First-principles data

We ran r2SCAN on the (1 1 0) Pd₆Ag₂S surface (Fm3̄m, #225) and found that its surface energy σ is 1.3 J/m^2.
We ran r2SCAN on the (1 1 0) Tl₂₄SrZn₇Cl₄₀ surface (I4̄m2, #119) and found that its surface energy σ is 0.1 J/m^2.
When the (1 5 1) FeIr₅ surface (Cmmm, #65) is calculated with r2SCAN, the surface energy σ is 2.7 J/m^2.
We ran r2SCAN on the (1 0 1) facet of ruthenium diselenide (RuSe₂) (Pnnm, #58) and found that its surface energy σ is 0.9 J/m^2.